DFT results

Calculations on ScTiHfN (space group P-3m1) with RPA@r²SCAN yield a ΔHf of -0.9 eV atom⁻¹.
With optB88-vdW, we obtain for FePd₃Ni₄ (space group I4/mmm) a magnetic moment of 0.8 μB/atom.
Calculations on Co₅Ni (space group Cmmm) (ε_[100] = +0.8%, uniaxial) with r²SCAN yield a magnetic moment of 1.7 μB/atom.
Calculations on Mn₂CoGe (space group F4̄3m) with PET-OMat-S (machine-learned potential) yield an average volume per atom of 12 Å3/atom.
With r²SCAN, we obtain for FrAuCu2S2 (space group C2/m) a calculated Eg^dir of 1.993 eV.
Calculations on PbCd₃SeTe₃ (space group R3m) with LAK (remark: doubtful: it includes the strain energy of another functional's geometry) yield a ΔHf of -0.6 eV atom⁻¹.
Calculations on ZrNi2Ge (space group P63/mmc) (+2.4% biaxial strain in the (0001) plane) with r²SCAN+rVV10 yield a N(E) within ~0.2 eV of EF of 0.634 states/eV per atom.
With HSE06, we obtain for Ba₃In₂As₂P₂ (space group Cm) (under biaxial strain of -0.75% in the (001) plane) a maximum first-shell Ba–neighbour separation r_max of 3.793 Å and a strain component in the direction normal to (001) of 0.101 %.